Formula & Space group & System & Method & Remark & ⁴⁷Ti quadrupolar coupling constant [MHz] \\
\hline
rutile TiO2 & P42/mnm & interstitial H next to interstitial H, charge +1, spin 1/2, about C1 symmetry, nucleus: Ti with 6 O at 1.99 to 2.04 Å, with the most spin & DD-PBE0 on HSE06 geometries & not checked against measurements; this charge is never the stable one & 22.7 \\